Calculated properties

TiRuFeGe [F-43m], (110) surface, 6.2 Å film / r2SCAN+rVV10 (remark: doubtful) / work function 4.5 eV
YScTe [P4/nmm], (100) surface, d_slab = 12.6 Å / PBEsol / work function 3.3 eV
AgCuAl [P21/m], (010) surface, d_slab = 11.0 Å / WC (remark: doubtful) / work function 4.6 eV
TiNiSnS3 [P21/m], two-dimensional crystal, 3-layer / LDA / work function 4.2 eV